Calculated properties

crystal  symmetry  system  theory  remark  result  measured
BaAsF(010) surface  C2/m, monoclinic  6.7 Å thin film  vdW-DF3-opt1  -  conduction band minimum below the vacuum level 2.40 eV  -
Sr2TeBr2  R-3m, rhombohedral  neutral Te antisite on the Br site, 35-atom supercell, elemental reference states  rVV10  -  E_f 3.12 eV  -
cubic BiKO3  Pn-3, cubic  neutral K vacancy (3-fold site), 60-atom supercell, elemental reference states  optB88-vdW  -  E_f 4.92 eV  -
ZnCu2I4  I-42m, tetragonal  neutral I vacancy, 35-atom supercell  r2SCAN+D3(BJ)-ATM  -  net magnetic moment of the simulation cell (spin only) 1 μ_B; highest spin magnetic moment among all atomic sites 0.349 μ_B  -
beta-BiFeO3  Pnma  -  r2SCAN+rVV10  not the ground state  net magnetic moment μ 1.00 μ_B/atom  BiFeO3 (perovskite): saturation moment per atom = 0.01 μB (in a saturating field, 5 K, weak ferromagnetism of canted antiferromagnet, epitaxial film, SQUID magnetometry)
SrAuIn  Pnma  (100) surface, 3.8 Å film  PBEsol  -  work function φ 3.37 eV  -
In8N3As5  I-4m2, tetragonal  substitutional Se on the As site (site 1 of 2), site fraction 1/10  PBEsol  -  density of states N(E) averaged over approximately E_F ± 0.4 eV 0.146 states/eV per atom  -
BaAgZn2  R3m  neutral Zn-on-Ag antisite, 32-atom cell  GAM  -  density of states N(E) averaged over approximately E_F ± 0.4 eV 0.613 states/eV per atom  -
tetragonal Na3SbS4(100) surface  -  10.6 Å thin film  HSE06  -  computed E_g 3.30 eV  -
PtHfS3Se  Pm, monoclinic  free-standing 2D crystal, 1L  LDA  doubtful  ionization potential 6.27 eV  -
NiCo2W  -  (100)-oriented film, ~9 Å slab cut parallel to {110} of the tetragonal parent structure, with Pt occupying the outermost Co sites  PBEsol  -  average nearest-neighbor distance 2.492 Å; distance between the outermost atomic planes 7.579 Å; distance from a substituted site to the nearest host atom in the film 2.510 Å  -
InZnSr6  C2/m, monoclinic  substitutional Hf on the Sr site (12-fold site), site fraction 1/24  HISS  -  density of states N(E) averaged over approximately E_F ± 0.4 eV 0.754 states/eV per atom  -